First-principles data

Formula & Symmetry & System & Functional & Remark & Defect formation energy [eV] \\
\hline
triclinic Fe$_{4}$Ni$_{3}$ & #2 & neutral missing nickel atom (site 2 of 3), iron-rich, 28 atoms/cell & r2SCAN+rVV10 & doubtful: it includes the strain energy of another functional's geometry & 2.0 \\